Calculations on Ga4AlP3As2 (R3m) with r2SCAN (remark: doubtful) yield an electron effective mass m* of 0.20 mₑ.
Calculations on TiGa₂F₈ (C2/m, no. 12) with r2SCAN (remark: doubtful) yield an electron effective mass m* of 3.33 mₑ.
Calculations on HgGa₂Se₂ (C2/m, no. 12) with r2SCAN (remark: doubtful) yield an electron effective mass m* of 0.28 mₑ.
Calculations on Sc₂SeSTe (Cm, no. 8) with r²SCAN+rVV10 (remark: doubtful) yield an electron effective mass m* of 0.53 mₑ.